First-principles data

Formula, Case, Method, Remark, Result
amorphous phase of InGaZnO₄ (3 K/ps quench), "Zn atom (bonded to 3 O and 1 H; to 4 O without the defect; 1.97 Å from the defect) at an O vacancy holding two H (charge +2; as one H on metal and a hydroxyl; the missing O was bonded to 2 In, 1 Ga and 1 Zn; nearest metals Ga at 1.9 Å, Zn at 2.1 Å, In at 2.3 Å, In at 2.5 Å and Zn at 3.3 Å)", DFT (r2SCAN), such values missed their lab check; a learned potential made the glass, C_Q(⁶⁷Zn) -38.1 MHz; asymmetry parameter of the nuclear quadrupole interaction 0.73
the gas-phase reaction TiF3(OH) → TiF2(OH) + F, -, r²SCAN-D4//PBE0-D3(BJ), -, bond dissociation enthalpy at 298 K 584.5 kJ mol⁻¹
a-Al₂O₃ slab with 7.2 surface OH per nm², "reaction [C2F3O2]* + MoO2Cl2 → Cl* + [C2F3O2]MoO2Cl* at a full inhibitor layer of CF3COOH (bound by CF3COOH + OH* → C2O2F3* + H2O; 3.6 per nm²), 1.11 nm² cell, gas at 10 Pa", transition-state theory on optB88-vdW//r²SCAN+rVV10, "not checked against measurements; a chelated product may be lower; one patch of a glass that a learned potential made; other bonds change too; the product can fall back, so it assumes a further step that takes 1 s; the slab has a lower form; with estimated vibrations", "log10(net TOF / s⁻¹) at 250 °C, without competing reactions -15.8; log10(net TOF / s⁻¹) at 400 °C, without competing reactions -15.3; log10(net TOF / s⁻¹) at 550 °C, without competing reactions -15.0"
β-Si₃N₄, "C atom occupying a N lattice site complexed with a P atom occupying a Si lattice site, charge -1, spin 1/2, on the N site with 3 Si at a mean 1.74 Å, about Cs symmetry, nucleus: N with 1 P at 1.73 Å and 2 Si at 1.73 to 1.75 Å, 1.73 Å from the atom with the most spin", hybrid DFT (HSE06), this charge is never the stable one, atomic p spin population ρ_p (PAW sphere) 0.003 electrons
gas-phase reaction PH2(hmds) → PH2 + hmds, hmds: bis(trimethylsilyl)amido, CCSD(T)//PBE0-D3(BJ), not checked against measurements, bond dissociation enthalpy at 298 K 334.1 kJ mol⁻¹
Al replacing Si at the (110) twin boundary in NiSi with the MnP structure, one solute atom per 0.68 nm², DFT (PBEsol), not checked against measurements; the fracture surfaces are metastable, "change in ideal work of separation per segregant atom, Rice-Wang thermodynamic model, segregant remaining at its as-fractured site (negative if embrittling) 0.28 eV"
CHNH* dissociation to CH* + NH* on TaSi₂(101̄2)-Si, -, harmonic transition-state theory on rev-vdW-DF2, this method missed its lab check on barriers; the surface itself rearranges, "log10 k_b (s⁻¹ per site, unit coverages) at 300 °C -2.6"
α-cristobalite SiO2(101) with 4.9 F per nm², "etch step (*O)3SiF + H2O(g) → (*O)2SiF(OH) + *OH (H2O breaking the Si-O back bond), 1.63 nm² cell", transition-state theory on HSE06-D3(BJ)//r²SCAN+rVV10, r2SCAN+rVV10 missed its lab check on barriers, decadic logarithm of the barrier-crossing frequency per vacant site in s⁻¹ from the gas at 1 Torr and 25 °C -14.9; decadic logarithm of the barrier-crossing frequency per vacant site in s⁻¹ from the gas at 1 Torr and 250 °C -7.6; decadic logarithm of the barrier-crossing frequency per vacant site in s⁻¹ from the gas at 1 Torr and 600 °C -3.5; log10 of the rate constant in s⁻¹ for passage from the adsorbed state through the TS at 25 °C -9.1; log10 of the rate constant in s⁻¹ for passage from the adsorbed state through the TS at 250 °C -0.4